Calculated properties

Ag2TiSe3 (space group Imm2, #44), in the unit cell of Ag2SnSe3
functional: GGA-PBEsol
calculated lowest direct bandgap: 1.121 eV

LaCo2Ge2 (space group I4/mmm)
functional: r²SCAN
cell volume per atom: 17 Å3/atom